Calculated properties

According to LDA, a sheet of Ga2SeS has a lowest optical phonon frequency at Γ (imaginary shown as negative) of 61.92 1/cm.
According to LDA, antiperovskite Li3OBr has a lowest optical phonon frequency at Γ (imaginary shown as negative) of 171.1 1/cm.
At the PBEsol level, ordered AlAs0.75Sb0.25 (Cm, no. 8) shows a lowest optical phonon frequency at Γ (imaginary shown as negative) of 55.97 1/cm.
At the SevenNet-l3i5 (machine-learned potential) level, NiCoIrW (Pmmm, no. 47) shows a lowest optical phonon frequency at Γ (imaginary shown as negative) of 79.15 1/cm.
According to PBE, rhombohedral Sb (R-3m) (-2% biaxial strain in the (0001) plane) has a lowest optical phonon frequency at Γ (imaginary shown as negative) of 118.1 1/cm.
According to r2SCAN, ordered Mg0.5Zn0.5 (Pmma, no. 51) has a lowest optical phonon frequency at Γ (imaginary shown as negative) of 86.36 1/cm.
According to PET-MAD-S 1.6 (machine-learned potential), ordered Sn0.5Ge0.5Se0.125Te0.875 (Cm, no. 8) has a lowest optical phonon frequency at Γ (imaginary shown as negative) of 36.60 1/cm.
According to PBE, ordered In0.5Al0.5As0.5Sb0.5 (Pmm2, no. 25) ((001) in-plane biaxial strain of +2.4%) has a lowest optical phonon frequency at Γ (imaginary shown as negative) of 59.47 1/cm.